monoclinic HfO$_{2}$ (P2$_{1}$/c, no. 14), F-vacancy pair (F$_{O}$–V$_{O}$), charge -2, spin 1/2, on the O site with 4 Hf at a mean 2.20 Å and the O site with 3 Hf at a mean 2.08 Å, about C1 symmetry, nucleus: Hf with 6 O at 2.06 to 2.32 Å, with the most spin by PBEsol on HSE06 geometries (remark: hardly checked against measurements for such a metal; the orbital term is left out, and may be large; the isotropic part lacks core polarization) => isotropic hyperfine coupling constant of ¹⁷⁷Hf 2.08 MHz, ¹⁷⁷Hf anisotropic hyperfine parameter b (A∥ = a + 2b) 5.77 MHz
HfZrO$_{4}$ (hafnium zirconium oxide) (Pc, no. 7), H-H pair (H$_{i}$–H$_{i}$), polar orthorhombic phase, Hf and Zr in alternate (001) planes, charge -1, spin 1/2, about C1 symmetry, nucleus: Hf with 7 O at 2.06 to 2.24 Å, 6.36 Å from the atom with the most spin, mean of 2 alike by DD-PBE0 on HSE06 geometries (remark: hardly checked against measurements for such a metal; this charge is never the stable one; the isotropic part lacks core polarization) => isotropic hyperfine coupling constant of ¹⁷⁷Hf 17.5 MHz, ¹⁷⁷Hf anisotropic hyperfine parameter b (A∥ = a + 2b) 0.51 MHz